Crystal & Case & Functional & Remark & Quadrupole coupling C_Q of ¹⁷O [MHz] \\
\hline
amorphous InGaZnO4 (cooled at 3 K/ps) & O atom (bonded to 1 In, 1 Ga and 1 Zn; 1.74 Å from the defect) at interstitial H (charge -1; as a hydroxyl; nearest metals Ga at 2.4 Å, Zn at 2.5 Å, Zn at 2.6 Å, In at 2.7 Å and In at 2.8 Å) & LAK on r2SCAN geometries & such values missed their lab check; a learned potential made the glass; metals trap two of the electrons, and in HSE06 such forms are almost never as stable as charge +1; includes a lasting rearrangement of the glass; the sign means little, as η is near 1 & -3.76 \\